- PuBe13 (Fm-3c): r2SCAN meta-GGA largest spin moment within a sphere 4.76 μB
- CsCa2Cr2H11 (I4/mmm): r2SCAN meta-GGA largest spin moment within a sphere 2.04 μB
- Rh2VAl (P4/mmm): r2SCAN meta-GGA largest spin moment within a sphere 1.04 μB
- LaTi11O20 (P-1): r2SCAN+U largest spin moment within a sphere 0.64 μB